Simulation summary

Within DFT (r2SCAN), the copper manganese indium selenide Cu2MnInSe4 [I-42m, No. 121] is found to have a μ_Cu of -0.16 μB, a μ_Mn of 4.11 μB and a μ_Se of -0.05 μB.

the Sc-Hf compound Sc5Hf [Amm2, No. 38] was studied in DFT (r2SCAN), where its μ_Hf equals 0.06 μB.

Within r2SCAN+U+rVV10, Mo2OF8 [C2/m] is found to have a μ_Mo of 0.56 μB and a μ_O of -0.24 μB.

the Ba-Mg-Ir-In compound BaMgIrIn2 [P4/mmm, No. 123] was studied in DFT (r2SCAN), where its μ_Ba equals 0.12 μB and its μ_Ir equals 0.16 μB.

Within DFT (r2SCAN), the Co-Ni-Cu compound CoNi14Cu [Amm2, No. 38] is found to have a μ_Co of 2.04 μB.

BaPu(AsO4)2 [C2/m] was studied in DFT (r2SCAN), where its μ_Pu equals 3.51 μB.

the copper indium gallium oxide CuInGaO4 [R3m, No. 160] was studied in DFT (r2SCAN), where its μ_Cu equals 0.69 μB.

Within r2SCAN+rVV10, B1 AsCe is found to have a μ_Ce of 0.91 μB. In experiments on it, the ordered moment is 0.7 μB (NaCl type, for Ce, low temperature, neutron diffraction).

the potassium silver molybdenum chloride KAgMoCl6 [P-31c, No. 163] was studied in r2SCAN+U+rVV10, where its μ_Ag equals -0.04 μB and its μ_Mo equals 1.54 μB.

Within r2SCAN+U+rVV10, the rubidium manganese iodide Rb3Mn2I8 [R-3m, No. 166] is found to have a μ_Mn of 4.38 μB.

Within DFT (r2SCAN), the Fe-Co-Pd compound Fe6CoPd12 [R-3, No. 148] is found to have a μ_Fe of 3.35 μB and a μ_Co of 2.25 μB.

the Ti-Cr-Mn compound Ti4CrMn5 [P4/mmm, No. 123] was studied in DFT (r2SCAN), where its μ_Cr equals -2.91 μB.

Within r2SCAN+U+rVV10, CuN2O6 [P-1, No. 2] is found to have a μ_Cu of 0.72 μB.

CsMnP2Se7 [C2, No. 5] was studied in r2SCAN+rVV10, where its μ_Mn equals 3.88 μB.

Within DFT (r2SCAN), the Ca-Fe-Al compound CaFe2Al10 [Cmcm, No. 63] is found to have a μ_Fe of 1.15 μB.

the sodium copper chromium sulfide Na2Cu2CrS4 [Cm, No. 8] was studied in DFT (r2SCAN), where its μ_Cr equals 2.62 μB.

the Ba-Ga-Sn compound Ba8Ga2Sn [C2/m, No. 12] was studied in DFT (r2SCAN), where its μ_Ga equals -0.11 μB and its μ_Sn equals -0.09 μB.

Within DFT (r2SCAN), the La-Ni-Au compound LaNi4Au [F-43m, No. 216] is found to have a μ_La of -0.08 μB and a μ_Ni of 0.46 μB.

ordered Hf0.75Ti0.25Fe2 [R3m, No. 160] was studied in DFT (r2SCAN), where its μ_Ti equals -1.17 μB.

Within r2SCAN+U, Na3NpF7 [Cm] is found to have a μ_Np of 2.58 μB.

Within r2SCAN+rVV10, Cl6Se2Tl [C2/c, No. 15] is found to have a μ_Se of 0.15 μB.

the rubidium nickel plutonium oxide Rb2NiPu3O12 [P-1, No. 2] was studied in r2SCAN+U, where its μ_Ni equals 1.63 μB.

Within DFT (r2SCAN), the cerium yttrium nitride CeY2N3 [P-3m1, No. 164] is found to have a μ_Ce of 0.54 μB.

CrH2O10P3 [P2_1/c, No. 14] was studied in r2SCAN+U, where its μ_Cr equals 2.42 μB.